Computed values

At the r²SCAN+rVV10 level, Y5PTe4 (I4/mmm, tetragonal) shows an average QTAIM charge of Y of 1.64 e, an average QTAIM charge of P of -2.11 e and an average QTAIM charge of Te of -1.53 e.

At the r²SCAN level, Rh2Ni9Co (P4/mmm, tetragonal) shows an average QTAIM charge of Co of 0.23 e, an average QTAIM charge of Ni of 0.05 e and an average QTAIM charge of Rh of -0.33 e.

According to r²SCAN, Tm2H4S (R-3m, rhombohedral) has an average QTAIM charge of Tm of 1.92 e, an average QTAIM charge of H of -0.63 e and an average QTAIM charge of S of -1.32 e.

At the r²SCAN level, Zn2CuMg2 (Pmmn, orthorhombic) shows an average QTAIM charge of Mg of 1.49 e, an average QTAIM charge of Cu of -0.94 e and an average QTAIM charge of Zn of -1.02 e.

According to r²SCAN+rVV10, C13H15N3O5 (P-1) has an average QTAIM charge of C of 0.40 e, an average QTAIM charge of H of 0.34 e, an average QTAIM charge of O of -1.25 e and an average QTAIM charge of N of -1.33 e.

At the r²SCAN+U level, Ti3Fe3Bi7O21 (Cm, monoclinic) shows an average QTAIM charge of Bi of 1.95 e, an average QTAIM charge of Fe of 1.91 e, an average QTAIM charge of Ti of 2.35 e and an average QTAIM charge of O of -1.26 e.

At the r²SCAN level, LuAG (lutetium aluminum garnet) shows an average QTAIM charge of Lu of 2.23 e, an average QTAIM charge of Al of 2.57 e and an average QTAIM charge of O of -1.63 e.

According to r²SCAN, InY2Si2 (P4/mbm, tetragonal) has an average QTAIM charge of Y of 1.56 e, an average QTAIM charge of In of -0.40 e and an average QTAIM charge of Si of -1.36 e.

According to r²SCAN, NiAs-type ZrTe (P63/mmc) has an average QTAIM charge of Zr of 1.35 e and an average QTAIM charge of Te of -1.35 e.

According to r²SCAN, HfSc2Se4 (C2/m, monoclinic) has an average QTAIM charge of Sc of 1.67 e, an average QTAIM charge of Hf of 1.73 e and an average QTAIM charge of Se of -1.27 e.

According to r²SCAN+U, pyrochlore Hf2Ce2O7 has an average QTAIM charge of Ce of 2.16 e, an average QTAIM charge of Hf of 2.72 e and an average QTAIM charge of O of -1.40 e.

According to r²SCAN, Zn2Cu2Ca3P4 (P-3m1, trigonal) has an average QTAIM charge of Ca of 1.44 e, an average QTAIM charge of Cu of -0.08 e, an average QTAIM charge of Zn of 0.63 e and an average QTAIM charge of P of -1.36 e.

According to r²SCAN, Nb2V3Ga (R-3m) has an average QTAIM charge of Nb of 0.43 e, an average QTAIM charge of V of 0.06 e and an average QTAIM charge of Ga of -1.04 e.

At the r²SCAN level, RuCoSb6 (C2/m, monoclinic) shows an average QTAIM charge of Co of -0.23 e, an average QTAIM charge of Ru of -0.51 e and an average QTAIM charge of Sb of 0.12 e.

According to r²SCAN+rVV10, Sr2CaBr6 (P42/mnm) has an average QTAIM charge of Sr of 1.60 e, an average QTAIM charge of Ca of 1.58 e and an average QTAIM charge of Br of -0.80 e.

According to r²SCAN, monoclinic Cr3S4 has an average QTAIM charge of Cr of 1.34 e and an average QTAIM charge of S of -1.00 e.

According to r²SCAN+U, BaFe2IrO8 (C2/m, monoclinic) has an average QTAIM charge of Ba of 1.66 e, an average QTAIM charge of Fe of 1.87 e, an average QTAIM charge of Ir of 2.33 e and an average QTAIM charge of O of -0.97 e.

According to r²SCAN+rVV10, SnIn3S6 (P21/m, monoclinic) has an average QTAIM charge of In of 1.42 e, an average QTAIM charge of Sn of 1.36 e and an average QTAIM charge of S of -0.94 e.

According to r²SCAN, MnYGe3 (P63/mmc, hexagonal) has an average QTAIM charge of Y of 1.72 e, an average QTAIM charge of Mn of 0.54 e and an average QTAIM charge of Ge of -0.75 e.

According to r²SCAN, Zn8PdSc3 (R3m, rhombohedral) has an average QTAIM charge of Sc of 1.48 e, an average QTAIM charge of Pd of -0.76 e and an average QTAIM charge of Zn of -0.46 e.

At the r²SCAN level, CuPdCoZr2 (P21/m, monoclinic) shows an average QTAIM charge of Zr of 1.52 e, an average QTAIM charge of Co of -1.09 e, an average QTAIM charge of Pd of -1.51 e and an average QTAIM charge of Cu of -0.44 e.

According to r²SCAN, Ru19Zr5P12 (P-62m, hexagonal) has an average QTAIM charge of Zr of 1.77 e, an average QTAIM charge of Ru of -0.21 e and an average QTAIM charge of P of -0.40 e.

According to r²SCAN, GaMn3C2 (P63/mmc, hexagonal) has an average QTAIM charge of Mn of 0.98 e, an average QTAIM charge of Ga of -0.26 e and an average QTAIM charge of C of -1.34 e.

At the r²SCAN level, Ni2AgS3 (P-3m1, trigonal) shows an average QTAIM charge of Ag of 0.39 e, an average QTAIM charge of Ni of 0.58 e and an average QTAIM charge of S of -0.52 e.